DFT results

Compound; Symmetry; Functional; Shear elastic modulus [GPa]; Modulus of elasticity [GPa]; Poisson's ratio; Mass per unit volume [g/cm^3]; Bulk modulus [GPa]; Universal anisotropy factor AU
tetragonal AlNi6Zr; P4/mmm; DFT-r2SCAN; 88.8; 231; 0.30; 8.23; 195; 0.82